First-principles data

## 4H-SiC, vacancy-Mg pair (V_Si–Mg_Si), 4H polytype, charge +1, spin 3/2, on the quasi-cubic site of Si and the quasi-cubic site of Si, about C1 symmetry, nucleus: C with 3 Si at 1.85 to 1.87 Å and 1 Mg at 2.20 Å, 3.06 Å from the atom with the most spin
HSE06 results
remark: a state with opposed spins is lower; the ground state is unsure
smallest-magnitude principal value of the ¹³C hyperfine tensor: 0.95 MHz
¹³C hyperfine principal value A2 (intermediate in magnitude): 2.02 MHz
largest-magnitude principal value of the ¹³C hyperfine tensor: 51.6 MHz
core-polarization contribution to the ¹³C isotropic hyperfine coupling constant: -19.6 MHz